DFT results

Q: What does PBE give for hafnium zirconium sulfide (Hf3ZrS8) [No. 111]?
A: The calculated direct band gap is 0.806 eV.

Q: What does HSE06@PBE give for indium aluminum antimonide (In3Al5Sb8) [No. 156]?
A: The calculated direct band gap is 0.879 eV.